Simulation summary

1. tetragonal RbZnP in No. 129: optPBE-vdW lowest optical phonon at the zone centre (negative if imaginary) 37.48 cm⁻¹
2. hexagonal BeCd2STe2 in No. 186: DFT (r2SCAN) lowest optical phonon at the zone centre (negative if imaginary) 18.10 cm⁻¹, mean lattice thermal conductivity at 300 K 3.613 W/(m K), lattice thermal conductivity across the c axis at 300 K 4.239 W/(m K), mean lattice thermal conductivity at 300 K with a single isotope of each element 3.692 W/(m K)